Computed values

Calculations on orthorhombic Cu2GeS2Se2Zn (space group Pmn21, #31) with r²SCAN yield a number of electrons in occupied 3d states per Cu atom of 9.8, an occupied Cu 3d band centre relative to the VBM of -1.96 eV, a number of electrons in occupied 3d states per Zn atom of 10, an occupied Zn 3d band centre relative to the VBM of -7.49 eV, a number of electrons in occupied 4s states per Ge atom of 1.3 and an occupied Ge 4s band centre relative to the VBM of -10.65 eV.
With r²SCAN+SOC, we obtain for orthorhombic F2RbTl (space group Pmc21, #26) a valence-band spin splitting of 6 meV, a valence-band spin-splitting coefficient α of 0.25 eV Å, a spin-splitting energy ΔE (CB) of 13 meV and a spin-splitting coefficient α_CB of 0.45 eV Å.
Calculations on Ag2Cr2PS6 (space group C2/m) with r²SCAN yield an average Ag Bader charge of 0.44 e, an average Cr Bader charge of 1.39 e, an average P Bader charge of 0.94 e and an average S Bader charge of -0.77 e.
Calculations on monoclinic C4OsSc3 (space group C2/m, #12) with r²SCAN yield a R at λ = 450 nm of 43 %, a R at λ = 550 nm of 42 %, a R at λ = 633 nm of 45 % and a R at λ = 650 nm of 46 %.